{"formula": "Hf2GaSb3", "sg": "P-4m2", "xc": "PET-OMat-S (machine-learned potential)", "formation energy [eV/atom]": -0.43}